According to DFT (r2SCAN), the (101̄7) surface of rhombohedral AlCrO₃ (space group R3̄) has a surface energy per unit area of 2.11 J m⁻².
At the DFT (r2SCAN) level, the (123̄2) surface of rhombohedral TaNi₄Be (space group R3m) (no spin) shows a surface energy per unit area of 2.79 J m⁻².
According to DFT (r2SCAN), the (100) surface of cubic Ca₄Ir₆O₁₉ (space group I23) has a surface energy per unit area of 0.98 J m⁻².
According to DFT (r2SCAN), the (101) surface of CoPdPt2 (space group P4/mmm) has a surface energy per unit area of 1.90 J m⁻².
At the DFT (r2SCAN) level, the (101̄1) surface of hexagonal V₂SiC (space group P6₃/mmc) shows a surface energy per unit area of 2.31 J m⁻².
According to DFT (r2SCAN), the (113) surface of Pt4Au3In (space group P4/mmm) has a surface energy per unit area of 1.35 J m⁻².
At the DFT (r2SCAN) level, the (101) surface of tetragonal Cs₂CaGeO₄ (space group I4̄) shows a surface energy per unit area of 0.58 J m⁻².
According to r2SCAN+rVV10, the (100) surface of monoclinic Pb₁₁In₆SnTe₁₂I₆ (space group Cm) has a surface energy per unit area of 0.23 J m⁻².
At the DFT (r2SCAN) level, the (101̄1) surface of rhombohedral NiHf₆Te₈ (space group R3̄) (no spin) shows a surface energy per unit area of 0.26 J m⁻².
At the r2SCAN+rVV10 level, the (011̄2) surface of rhombohedral YGaF₆ (space group R3̄) shows a surface energy per unit area of 0.79 J m⁻².
According to r2SCAN+rVV10, the (110) surface of orthorhombic ZnSeO₃ (zinc selenite) (space group Pnma) has a surface energy per unit area of 0.59 J m⁻².
At the DFT (r2SCAN) level, the (21̄1̄6) surface of rhombohedral ScAl₃O₆ (space group R3) shows a surface energy per unit area of 1.84 J m⁻².
At the DFT (PBEsol) level, the (001) surface of orthorhombic YZrCo₂ (space group Amm2) (no spin) shows a surface energy per unit area of 1.24 J m⁻².
According to DFT (r2SCAN), the (110) surface of monoclinic SnO(SO₄) (space group C2/c) has a surface energy per unit area of 0.62 J m⁻².
According to r2SCAN+rVV10, the (113) surface of orthorhombic BaScN₃ (space group Cmme) has a surface energy per unit area of 0.86 J m⁻².
At the DFT (r2SCAN) level, the (101̄4) surface of hexagonal Hf₂WC₃ (space group P6₃/mmc) shows a surface energy per unit area of 2.77 J m⁻².
According to r2SCAN+rVV10, the (110) surface of tetragonal BeSiP₂ (space group I4̄2d) has a surface energy per unit area of 1.36 J m⁻².
According to r2SCAN+rVV10, the (112̄8) surface of hexagonal CaTe (calcium telluride) (space group P6₃/mmc) has a surface energy per unit area of 0.66 J m⁻².
According to r2SCAN+rVV10, the (001) surface of tetragonal NaCrAs (space group P4/nmm) has a surface energy per unit area of 0.39 J m⁻².
According to DFT (r2SCAN), the (101) surface of rutile niobium dioxide has a surface energy per unit area of 1.05 J m⁻².
At the DFT (r2SCAN) level, the (101̄2) surface of hexagonal Rh₂HfSn (space group P6₃/mmc) shows a surface energy per unit area of 1.60 J m⁻².
At the DFT (r2SCAN) level, the (11-23) surface of Zr2VRe3 (space group R-3m) shows a surface energy per unit area of 3.04 J m⁻².
According to r2SCAN+rVV10, the (111) surface of cubic In₇Cl₉ (space group Pa3̄) (remark: perhaps lowered by a distortion) has a surface energy per unit area of 0.25 J m⁻².
According to r2SCAN+rVV10, the (101̄) surface of monoclinic In₅Te₆ (space group C2/m) has a surface energy per unit area of 0.38 J m⁻².
At the DFT (r2SCAN) level, the (40-1) surface of CoGaAl2O6 (space group Cm) (no spin) shows a surface energy per unit area of 1.37 J m⁻².
At the DFT (r2SCAN) level, the (1̄11) surface of triclinic Cd₃₁Be₇Ga₂S₄₀ (space group P1) shows a surface energy per unit area of 0.55 J m⁻².
At the r2SCAN+rVV10 level, the (0001) surface of hexagonal Cs₂La₂S₃ (space group P6̄m2) shows a surface energy per unit area of 0.06 J m⁻².
According to r2SCAN+rVV10, the (113̄) surface of triclinic Hf₂ON₂ (space group P1) has a surface energy per unit area of 1.72 J m⁻².
At the DFT (r2SCAN) level, the (112̄1) surface of trigonal Ba₃MgSi₂O₈ (space group P3̄) shows a surface energy per unit area of 1.13 J m⁻².
At the DFT (r2SCAN) level, the (100) surface of tetragonal Li₁₀BaLa₄Al₄SiO₂₀ (space group I4̄2m) shows a surface energy per unit area of 1.28 J m⁻².
According to DFT (r2SCAN), the (21̄1̄3) surface of rhombohedral Zr₃Re₅Os (space group R3̄) has a surface energy per unit area of 3.00 J m⁻².
At the DFT (r2SCAN) level, the (001) surface of orthorhombic KSn₂I₄Cl (space group Cmcm) shows a surface energy per unit area of 0.08 J m⁻².